Computed values

| compound | symmetry | system | theory | remark | result |
|---|---|---|---|---|---|
| gaseous Hf(SiCl3)(NMe2)3⁺ | - | doublet, rearranged, cation of: tris(dimethylamido)(trichlorosilyl)hafnium | ωB97X-D3(BJ) | - | zero point energy (ZPE) 6.840 eV |
| conversion of surface-bound cyclo[CCCH2CH2CHCHCH2CH2] to cyclo[CCCH2CH2CCHCH2CH2] by O adatoms, with OH* as co-product, on Ir(100) | - | - | rev-vdW-DF2 | not checked against measurements | ΔE_rxn (species adsorbed separately) -0.47 eV |
| ZB gallium arsenide | - | defect pair of arsenic-site nitrogen and gallium-site tin, ground-state configuration in each charge state | DD-r2SCAN | - | lowest principal value of the defect elastic dipole, q = -1, Fermi energy at the valence-band maximum (expansion positive) -10.1 eV; P2 (principal elastic dipole components ordered P1 ≤ P2 ≤ P3, positive = expansive), q = -1, EF = E_VBM -10.1 eV; maximum eigenvalue of the elastic dipole tensor Pij for q = -1 and EF = E_VBM (positive = expansive) 6.7 eV |
| (2×2)-O/Ru(0001) (0.25 ML, hcp hollow) | - | surface Ru atom (bonded to 9 Ru, and to C of the adsorbate; 1.1 Å below the adsorbate-free surface's top heavy atom) beside intact adsorbed CF, at a coverage of 0.99/nm² | RPBE ΔSCF on r2SCAN+rVV10 geometries | its lab check passed, but had no case like this; at best metastable, as a reacted form is lower | EB(Ru 3d5/2) (EF = 0, calibrated to one experimental line) 279.61 eV; Ru 3d5/2 chemical shift referenced to the substrate's own Ru 3d5/2 line -0.39 eV |
| wurtzite gallium nitride | - | defect pair of gallium-site germanium and interstitial nitrogen, N↑ − N↓ equivalent to 2 μB at q = +2 and 1 μB at q = +1 | DD-r2SCAN | the pair isn't bound at some charges | ε(+/2+) − Ev 1.43 eV; Ec − ε(+/2+) 2.26 eV |
| Br-covered Ag(111) at a coverage of 13.9 Br atoms/nm², starting from the clean surface | - | removal of one surface atom as AgBr(g), cell area 0.86 nm² | r2SCAN+rVV10 | not checked against measurements; a rebuilt layer, which a real surface needn't reach; an upper bound | lowest-energy removal cost among the sites examined, any ligands taken off the surface 2.54 eV |
| the aqueous cleavage of the Ti-O bond of Ti(OH)3-OTi(OH)3 (a cluster model of TiO2) by HF2⁻ | - | 2 further explicit waters, etchant at 1 mol/L, a path on which the metal first binds the new group | ωB97M-V/SMD//B3LYP-D4 | this method missed its lab check; the metal has fewer neighbors than in many solids, so may react far more easily than its film; the metal may hold too few waters; ωB97M-V's barriers on metals are below measured ones; forms with a further bridge, which can be much lower, were left out | ΔE‡_elec(gas) contribution to ΔG‡ (25 °C) 27.3 kJ/mol; continuum solvation contribution to ΔG‡ at 25 °C 19.0 kJ/mol; zero-point energy contribution to the Gibbs free energy of activation at 25 °C -6.5 kJ/mol; thermal correction to ΔH‡ at 25 °C (ZPE not included) 0.2 kJ/mol; ΔG‡ − ΔH‡ at 25 °C (entropic term, −TΔS‡) -0.3 kJ/mol |
| perovskite KTaO3 with 6 Nb for Ta in 8 formula units | - | one quasi-random cell, stress-free, space group Cm, pseudocubic axes a ≤ b ≤ c | PBEsol | the same calculation in PBEsol on the r2SCAN+rVV10 structure missed its lab check; one mode may be slightly unstable | optical relative permittivity parallel to a 5.63; high-frequency dielectric constant along b 5.63; optical dielectric constant along the c axis 5.50 |
| freestanding corundum-type Al2O3 (α phase, R-3c) nanosheet with (10-10) faces and a thickness of 8 cation layers | - | indexing cell 4.8 × 4.8 × 13.0 Å, 2×1 surface supercell, bare faces, 2 Mg-for-Al and 1 O vacancy per 123 Å² cell, dopants in the surface cation layer | r2SCAN+rVV10 | not checked against measurements | mean bond-vector displacement upon doping in cation plane 7 from the face nearest the dopants 0.01 Å; mean bond-vector displacement upon doping in cation plane 8 from the face nearest the dopants 0.00 Å |
| Al2O3 on In0.5Ga0.5As(110) | - | As atom (bonded to 2 Ga at 2.42 to 2.54 Å, 1 Al at 2.51 Å and 1 In at 2.62 Å; 1.5 Å from the defect's centre; 0.7 Å into the In0.5Ga0.5As from the interface) at an As dangling bond (backed by two Ga and one In) with added F (charge -2; 0.7 Å into the amorphous Al2O3 from the interface) in a stack | HSE06 ΔSCF | atoms' shifts narrowly missed their lab check; one small model of the interface; the alloy is an ordered stand-in; the passivant doesn't stay bonded at the defect; the defect has rebonded away from its first site | defect-induced shift in the As 3d binding energy of the same atom -1.17 eV |
| oxo-transfer reaction IrH(PF3)3 + N2O → IrH(O)(PF3)3 + N2 in the gas phase | - | - | r2SCAN-D4//ωB97X-D3(BJ) | the same calculation in ωB97M-V missed its lab check on activation energies; strong spin-orbit coupling is left out; a far lower saddle may exist | enthalpy change from the isolated reactants to the transition state of step 2 of 2 on the S = 1 surface at 298 K 150.8 kJ/mol |
| glassy GeO2 | - | one H2O molecule | r2SCAN on r2SCAN+rVV10 geometries | not checked against measurements; a learned potential made the glass | median over 5 cells of the minimum solution energy (relative to the free gas, negative if bound) -0.74 eV |
| amorphous In-Ga-Zn oxide (In:Ga:Zn = 1:4:1) | - | O atom (neighbours Ga at 1.91 Å (which has 5 O), Zn at 2.12 Å (4 O), In at 2.12 Å (5 O), In at 2.37 Å (6 O); 2.41 Å from the defect) at an O vacancy (charge +2; the missing O was bonded to 2 Ga and 1 Zn; nearest metals Ga at 1.9 Å, Zn at 2.1 Å, Ga at 2.6 Å, Ga at 3.4 Å and Ga at 3.4 Å), 1 eV broadening, energy scale calibrated to ZnO's measured peak | r2SCAN with half a core hole | not checked against measurements; a learned potential made the glass; includes a lasting rearrangement of the glass | O K-edge absorption cross section at the 1st of 3 peaks 1.11 Mb; σ_peak (O K-edge, 2nd of 3 peaks) 1.01 Mb; O K-edge absorption cross section at the 3rd of 3 peaks 0.58 Mb |
| gaseous Bi(vinyl)2 | - | name: divinylbismuth | binary-encounter-Bethe (BEB) theory on G0W0 levels//ωB97X-D3(BJ) | this method missed its lab check | maximum total ionisation cross section by electron impact 16.0 Å² |
| surface step Al(CH3CH(CH2)CH3)(EtCp)* → Al(EtCp)* + CH3CH(CH2)CH3* on the Al/Ru-terminated RuAl(110) surface | - | - | harmonic transition-state theory on rev-vdW-DF2 | this method missed its lab check on barriers; an adsorbate's ring lies on the surface, and has nearly left its metal | log10 of the forward rate constant in s⁻¹ at 200 °C 6.2; log10 of the forward rate constant in s⁻¹ at 300 °C 7.3; log10 of the forward rate constant in s⁻¹ at 400 °C 8.0 |
| GaP | F-43m | recoiling P atom, bonded to 4 Ga, 144-atom cell at 0 K, kicked about 3° off [110], 33° from pointing at a bonded neighbour, on a line that passes 0.2 Å from the P atom 3.9 Å ahead, one trajectory after a recoil of 15.7 eV | r2SCAN molecular dynamics | - | recoil atom kinetic energy after 40.01 fs 3.18 eV; recoil atom kinetic energy after 57.92 fs 1.47 eV; recoil atom kinetic energy after 86.61 fs 0.30 eV; recoil atom kinetic energy after 133.57 fs 0.85 eV; recoil atom kinetic energy after 192.74 fs 0.56 eV; recoil atom kinetic energy after 291.88 fs 0.53 eV |
| SiH3(NMe2) adsorbed on Ge(111), with one Cl on each top Ge atom | - | non-dissociative adsorption, θ = 0.80 nm⁻² | r2SCAN+rVV10 | - | Bader charge on the adsorbate (net, positive for electron loss) 0.07 e; change in vacuum level on adsorption -0.22 eV |
| O diffusion along the Σ17 (530)[001] symmetric tilt grain boundary in bcc Mo | - | - | PBEsol | the same calculation in r2SCAN missed its lab check | segregation energy from the energetically most favorable site in bulk molybdenum (negative if exothermic) -2.24 eV |
| RuO4 adsorbed on the bare (111) facet of Al | - | non-dissociative adsorption, θ = 0.91 nm⁻² | rev-vdW-DF2 | the same calculation in r2SCAN+rVV10 missed its lab check; at best metastable, as a reacted form is lower in r2SCAN+rVV10 | E_ads (negative for stable adsorption) -4.95 eV |
| β-gallium oxide | - | defect pair of gallium-site aluminum and gallium-site calcium, net charge -1, at the Ga lattice position having 6 O atoms 1.94 to 2.07 Å away | r2SCAN | - | Bader charge of one O atom 1.3 Å from the defect center -1.44 e; Bader charge of one O atom 1.5 Å from the defect center -1.41 e; Bader charge of one O atom 2.4 Å from the defect center -1.39 e; Bader charge of one O atom 2.5 Å from the defect center -1.38 e; average net Bader charge of 2 oxygen atoms at a distance of 2.7 Å from the defect centre -1.33 e; Bader charge of one Ga atom 2.7 Å from the defect center 1.99 e |
| the gas-phase oxygen transfer Rh(hfac)(CO) + N2O → RhO(hfac)(CO) + N2 | - | hfac: hexafluoroacetylacetonate | PW6B95-D3(BJ)//ωB97X-D3(BJ) | the same calculation in ωB97M-V missed its lab check on transition metals' reaction enthalpies | ΔH_rxn at 298 K -125.5 kJ/mol |
| a-GaZnO (Ga:Zn = 1:2) | - | Zn atom (bonded to 4 O; 3.86 Å from the defect) at interstitial H (charge +1; as a hydroxyl; nearest metals Zn at 2.4 Å, Ga at 2.4 Å, Zn at 2.5 Å, Zn at 2.7 Å and Ga at 2.9 Å) | HSE06 on r2SCAN geometries | such values missed their lab check; a learned potential made the glass; the sign means little, as η is near 1 | ⁶⁷Zn quadrupole coupling constant (C_Q) 18.3 MHz |
| ferroelectric orthorhombic hafnium oxide | - | defect pair of hafnium-site silicon and hafnium-site tantalum, charge +1, C1 symmetry, local vibrational mode: the 2nd highest of 3, mainly a stretch of O-Si | r2SCAN | the structure may be metastable in r2SCAN | fraction of the mode's kinetic energy on one O atom 1.65 Å from the defect Si atom 0.47; fraction of the mode's kinetic energy on one O atom 1.67 Å from the defect Si atom 0.26; fraction of the mode's kinetic energy localized on the defect's Si atom 0.15; fraction of the mode's kinetic energy on one O atom 1.70 Å from the defect Si atom 0.04 |
| alpha-alumina | R-3c, No. 167 | aluminum-site technetium, N↑ − N↓ equivalent to 1 μB at q = -1 and 0 μB at q = -2 | HSE06 | a lower electronic state was found; such values missed their lab check | emission linewidth at 0 K for hole capture by the -2 charge state 0.72 eV |
| amorphous Ga-Zn oxide (Ga:Zn = 5:1) | - | O atom (bonded to 2 Ga and 1 Zn at 1.82 to 2.05 Å), defect-free, quenched sample 4 | r2SCAN with semicore states | such values missed their lab check; a learned potential made the glass | ¹⁷O quadrupole coupling constant (C_Q) 5.58 MHz |
| amorphous multicomponent oxide with In, Ga and Zn cations in a mole ratio of 3:1:1 | - | O atom (neighbours Zn at 1.91 Å (which has 4 O), Zn at 1.97 Å (3 O), In at 2.04 Å (4 O); 2.39 Å from the defect) at an O vacancy (charge 0; the missing O was bonded to 2 In and 2 Zn; nearest metals Zn at 1.6 Å, Zn at 1.8 Å, In at 1.8 Å, In at 2.5 Å and Zn at 3.7 Å) | r2SCAN with half a core hole | such values missed their lab check; a learned potential made the glass | defect-induced shift of the same atom's O K-edge onset -0.32 eV; O K-edge NEXAFS centroid shift referenced to the same atom without the defect -0.08 eV |
| amorphous multicomponent oxide with In, Ga and Zn cations in a mole ratio of 5:1:6 | - | hydroxyl's O at interstitial H (charge +1) | LAK with a full core hole on r2SCAN geometries | such values missed their lab check; a learned potential made the glass; some sites aren't minima in HSE06; some sites include a lasting rearrangement of the glass | O K-edge XAS onset energy averaged over 30 sites (at a cross section of 0.25 Mb, broadened by 1 eV, aligned to the experimental ZnO peak) 533.28 eV; lower end of the range of oxygen K-edge onsets across 30 sites (defined at 0.25 Mb, 1 eV spectral broadening, energy axis calibrated with the measured ZnO peak) 532.49 eV; 30-site maximum of the O K-shell photoabsorption threshold Eth (0.25 Mb crossing, 1 eV smearing, calibrated to the experimental ZnO peak position) 533.98 eV; site-to-site variation in the oxygen K-edge onset (1σ, 30 sites) 0.42 eV; photon energy at which the O K-edge cross-section first reaches 0.25 Mb, averaged over the 11 sites bonded to 2 In and 1 Zn (1 eV broadening, calibrated to the measured ZnO peak) 533.17 eV; mean O K-edge absorption onset over the 7 sites bonded to 3 In (cross-section threshold 0.25 Mb, 1 eV broadening, calibrated to the measured ZnO peak) 533.30 eV |
| amorphous multicomponent oxide with In, Ga and Zn cations in a mole ratio of 1:1:4 | - | Zn atom (bonded to 4 O at 1.90 to 2.09 Å), pristine structure from quench run 5 | LAK on r2SCAN geometries | such values missed their lab check; a learned potential made the glass | ⁶⁷Zn quadrupole coupling constant (C_Q) 42.8 MHz |
| amorphous multicomponent oxide with In, Ga and Zn cations in a mole ratio of 2:1:2 | - | O atom (neighbours Ga at 1.87 Å (which has 4 O), Zn at 2.04 Å (4 O), In at 2.14 Å (5 O), In at 2.38 Å (6 O)), defect-free quenched configuration #5, spectral broadening 1 eV, measured ZnO peak used as the energy calibration standard | r2SCAN with a full core hole | such values missed their lab check; a learned potential made the glass | leading-edge position of the O K-edge XAS at σ_abs = 0.25 Mb 532.54 eV; E_centroid (O K-edge XAS, 528–548 eV) 538.37 eV; X-ray energy at which the O K-edge absorption has its only peak 534.9 eV |
| gas-phase abstraction Ni(EtCp)2 + OH → Ni(cyclo[C(CH2CH2)CHCHCHCH])(EtCp) + H2O | - | - | PBE0-D3(BJ)//ωB97X-D3(BJ) | the same calculation in ωB97M-V missed its lab check on transition metals' reaction enthalpies | ΔH_rxn at 298 K -72.0 kJ/mol |
| bare, distorted (100) surface of cubic TaN | - | surface N atom (bonded to 4 Ta, and to Zr of the adsorbate; 0.3 Å above the adsorbate-free surface's top heavy atom) beside intact adsorbed ZrCp(NMe2)3, at a coverage of 0.65/nm² | RPBE ΔSCF on r2SCAN+rVV10 geometries | its lab check passed, but had no case like this; the thin slab distorts; the surface is metastable, as it has a lower form; the slab is probably too thin, so it may be 0.4 eV off | EB(N 1s) (EF = 0, calibrated to one experimental line) 397.79 eV; N 1s chemical shift referenced to the substrate's own N 1s line -0.66 eV |
| 4H-silicon carbide | P6_3mc, No. 186 | defect pair of carbon-site oxygen and a hydrogen interstitial, C site with quasi-cubic stacking, spin magnetic moments of 1 μB in the 0 charge state and 0 μB in the -1 charge state, with the 0 state in a metastable atomic configuration | HSE06 | such energies were too low in their lab check | E_opt (vertical), electron photoionization to the conduction band from charge -1 1.71 eV; vertical photoluminescence energy for hole capture at charge -1 1.43 eV |